When Cu2GdP2 (space group P4/nmm) is calculated with PBE+U, the calculated band gap on the k-point mesh, which may exceed the true gap (0 if below 0.1 eV) is 0.00 eV.

We ran PBE+U on F4LiV (space group P21/c) and found that its calculated band gap on the k-point mesh, which may exceed the true gap (0 if below 0.1 eV) is 2.52 eV.

We ran PBE+U on FeKO3Rb2 (space group C2/m) and found that its calculated band gap on the k-point mesh, which may exceed the true gap (0 if below 0.1 eV) is 2.26 eV.

When BCEuMo (space group Pnma) is calculated with PBE+U, the calculated band gap on the k-point mesh, which may exceed the true gap (0 if below 0.1 eV) is 0.00 eV.

We ran GGA-PBE on Cr5Ni12Tm2 (space group R-3m) (remark: 4f levels left out) and found that its calculated band gap on the k-point mesh, which may exceed the true gap (0 if below 0.1 eV) is 0.00 eV.

We ran r2SCAN meta-GGA on Ho2MnO4 (space group Cmce) (remark: 4f levels left out) and found that its calculated band gap on the k-point mesh, which may exceed the true gap (0 if below 0.1 eV) is 1.15 eV.

When Eu2O5V2 (space group Ima2) is calculated with PBE+U, the calculated band gap on the k-point mesh, which may exceed the true gap (0 if below 0.1 eV) is 0.83 eV.

We ran r2SCAN meta-GGA on KCr4Mn3O12 (space group Im-3) and found that its calculated band gap on the k-point mesh, which may exceed the true gap (0 if below 0.1 eV) is 0.00 eV.

We ran PBE+U on LiMnO4Ti (space group C2/c) and found that its calculated band gap on the k-point mesh, which may exceed the true gap (0 if below 0.1 eV) is 1.47 eV.

When MgFeBO4 (space group Pnma) is calculated with r2SCAN meta-GGA, the calculated band gap on the k-point mesh, which may exceed the true gap (0 if below 0.1 eV) is 1.23 eV.

We ran r2SCAN meta-GGA on AgFeGe2O6 (space group C222) and found that its calculated band gap on the k-point mesh, which may exceed the true gap (0 if below 0.1 eV) is 1.95 eV.

We ran GGA-PBE on B2Cu3Ni2Pd5 (space group F-43m) and found that its calculated band gap on the k-point mesh, which may exceed the true gap (0 if below 0.1 eV) is 0.00 eV.